Within r2SCAN on HSE06 geometries, Pt incorporated on the Al sublattice in 2H-AlN (charge -1, spin 1, about Cs symmetry, nucleus: Al with 4 N at 1.85 to 1.91 Å, 3.03 Å from the atom with the most spin) (remark: the isotropic part lacks core polarization) is found to have a ²⁷Al Fermi contact coupling A_iso of -4.48 MHz and a ²⁷Al dipolar hyperfine coupling b (A_∥ = a_iso + 2b) of 0.51 MHz.
Within PBEsol on HSE06 geometries, Mn incorporated on the Al sublattice in sapphire (Al2O3) (charge +1, spin 3/2, about C3 symmetry, nucleus: Al with 6 O at 1.84 to 2.02 Å, 3.57 Å from the atom with the most spin, mean of 3 alike) (remark: the isotropic part lacks core polarization) is found to have a ²⁷Al Fermi contact coupling A_iso of 2.15 MHz and a ²⁷Al dipolar hyperfine coupling b (A_∥ = a_iso + 2b) of 0.61 MHz.